1. NbW4RuC6 (space group P-6m2): AM05 density of states within about 0.4 eV of the Fermi level 0.317 states/eV per atom
2. Ba2LaHfO6 (space group C2/m): LDA density of states within about 0.4 eV of the Fermi level 0.901 states/eV per atom
3. V3MoW (space group Cmcm): optB88-vdW density of states within about 0.4 eV of the Fermi level 1.071 states/eV per atom
4. Ni10SnSb (space group C2/m): LDA density of states within about 0.4 eV of the Fermi level 1.416 states/eV per atom
5. TiSb2Rh9 (space group P-3m1), on the lattice of TiV2Rh9: GAM density of states within about 0.4 eV of the Fermi level 0.759 states/eV per atom
6. Zr4W4Al3Ga (space group Amm2), lattice fixed to that of Zr4Nb4Al3Ga: HSE12+SOC density of states within about 0.4 eV of the Fermi level 0.387 states/eV per atom
7. Hf2Zr3MoN6 (space group P-62m): r2SCAN density of states within about 0.4 eV of the Fermi level 0.354 states/eV per atom
8. ZrWSi (space group Pnma): PBEsol density of states within about 0.4 eV of the Fermi level 0.414 states/eV per atom, shear modulus (Hill average) 113.0 GPa, Young's modulus (Hill average) 285.8 GPa, Poisson's ratio (Hill average) 0.265, longitudinal speed of sound in a polycrystal 5.899 km/s, transverse speed of sound in a polycrystal 3.337 km/s
9. TaCo3 (space group Fmmm): LAK density of states within about 0.4 eV of the Fermi level 0.744 states/eV per atom, spin polarisation near the Fermi level -58.97 %, largest spin moment on one atom 1.441 μB
10. Au2P2Se3S (space group P1): rev-vdW-DF2 density of states within about 0.4 eV of the Fermi level 0.217 states/eV per atom
11. Al6SbAsTe4 (space group C2/m): PBEsol density of states within about 0.4 eV of the Fermi level 0.278 states/eV per atom, shear modulus (Hill average) 32.20 GPa, Young's modulus (Hill average) 83.05 GPa, highest zone-centre vibration of the computed cell 292.4 cm⁻¹, energy of mixing from Al3SbTe2 and Al3AsTe2 in the Immm structure 1.985 meV/atom, Poisson's ratio (Hill average) 0.289
12. aluminium monoselenide (space group Fm-3m): r2SCAN density of states within about 0.4 eV of the Fermi level 0.396 states/eV per atom, highest zone-centre vibration of the computed cell 153.0 cm⁻¹
13. φ-AgIn2 (space group I4/mcm): LDA density of states within about 0.4 eV of the Fermi level 0.405 states/eV per atom
14. Li2CaMg3Au6 (space group Cmmm): HSE03 density of states within about 0.4 eV of the Fermi level 0.294 states/eV per atom, energy of mixing from CaMgAu2 and LiMgAu2 in the P4/mmm structure 36.77 meV/atom
15. AlB2-type titanium diboride (space group P6/mmm): PBEsol density of states within about 0.4 eV of the Fermi level 0.138 states/eV per atom, Drude plasma energy (mean over directions) 3.588 eV, Drude plasma energy (in the basal plane) 3.694 eV, resistivity times mean free path, ρλ (mean over directions) 22.94 10⁻¹⁶ Ω m², resistivity times mean free path, ρλ (in the basal plane) 21.07 10⁻¹⁶ Ω m², resistivity times mean free path, ρλ (along c) 27.87 10⁻¹⁶ Ω m²
16. PdAu4In (space group P-1): BEEF-vdW density of states within about 0.4 eV of the Fermi level 0.338 states/eV per atom
17. W3Zn2CdMg6 (space group Fmmm): HSE12 density of states within about 0.4 eV of the Fermi level 0.545 states/eV per atom
18. Hf2PdTe6 (space group R-3): LDA density of states within about 0.4 eV of the Fermi level 0.530 states/eV per atom
19. Au2B (space group Pnnm): r2SCAN+SOC density of states within about 0.4 eV of the Fermi level 0.306 states/eV per atom
20. 3R-niobium(IV) sulfide (space group R3m): r2SCAN density of states within about 0.4 eV of the Fermi level 0.702 states/eV per atom
21. LaPdHgGa2 (space group F222): BEEF-vdW density of states within about 0.4 eV of the Fermi level 0.648 states/eV per atom
22. V3Ta2NbC6 (space group P-3m1): r2SCAN density of states within about 0.4 eV of the Fermi level 0.419 states/eV per atom
23. Nb4CoIr3 (space group I4/mmm): PBEsol density of states within about 0.4 eV of the Fermi level 0.910 states/eV per atom, shear modulus (Hill average) 102.7 GPa, Young's modulus (Hill average) 273.0 GPa, highest zone-centre vibration of the computed cell 257.4 cm⁻¹, energy of mixing from NbIr and NbCo in the P4/mmm structure 14.10 meV/atom, Poisson's ratio (Hill average) 0.329
24. Zr2N (space group Pnnm): HISS density of states within about 0.4 eV of the Fermi level 0.337 states/eV per atom
25. FeCoGa2 (space group C2/m): SOGGA11 density of states within about 0.4 eV of the Fermi level 0.988 states/eV per atom, spin polarisation near the Fermi level -21.36 %, largest spin moment on one atom 0.489 μB
26. Fe3CoNi2Zn2N2 (space group Fmmm): r2SCAN+rVV10 density of states within about 0.4 eV of the Fermi level 0.445 states/eV per atom, spin polarisation near the Fermi level -51.38 %, largest spin moment on one atom 2.423 μB
27. W2IrCu (space group Fmmm): HISS density of states within about 0.4 eV of the Fermi level 0.636 states/eV per atom
28. Mo2WRu3Ni6 (space group C2/m): HSE06 density of states within about 0.4 eV of the Fermi level 0.540 states/eV per atom
29. Al3GaN2PAs (space group Cm): r2SCAN density of states within about 0.4 eV of the Fermi level 0.130 states/eV per atom, highest zone-centre vibration of the computed cell 564.8 cm⁻¹, energy of mixing from Ga4N2PAs and Al4N2PAs in the I-42m structure -5.330 meV/atom
30. La3ScO (space group Pm-3m): HSE06 density of states within about 0.4 eV of the Fermi level 0.754 states/eV per atom
31. Rh3MgIn2 (space group P-3m1): r2SCAN density of states within about 0.4 eV of the Fermi level 0.254 states/eV per atom, energy of mixing from RhIn and RhMg in the Pm-3m structure -101.8 meV/atom
32. Fe2IrAl3 (space group P4/mmm): PBEsol+SOC density of states within about 0.4 eV of the Fermi level 0.769 states/eV per atom, largest spin moment on one atom 0.582 μB, largest orbital moment on one atom, in size 0.043 μB